Compound	Space group	Theory	Result
Cl6CsNp	#166	r2SCAN+rVV10	shortest Np–Cl distance 2.51 Å; shortest Cs–Cl distance 3.88 Å
AuGe3La2Ni4	#115	r²SCAN	bare conduction-electron plasma energy Ep 3.98 eV; minimum unscreened plasma energy over polarizations 2.72 eV; energy of the lowest-lying plasmon 14.13 eV; plasmonic figure of merit −ε′/ε″ at 633 nm 0.27; solar absorptance αs (opaque) 42 %; T_lum (film thickness 10 nm) 31 %
AlGa2Ir2NiV3	#38	r²SCAN	shortest Ni–Al distance 2.42 Å; shortest Ni–Ga distance 2.43 Å; shortest Ir–Al distance 2.56 Å; shortest V–Ni distance 2.60 Å; shortest V–Ir distance 2.63 Å
CuLu2S4Tl	#63	r²SCAN	occupation n_3d per Cu atom 9.7; occupied Cu 3d band centre relative to the VBM -2.17 eV; occupation n_3p per S atom 4.8; occupied S 3p band centre relative to the VBM -3.42 eV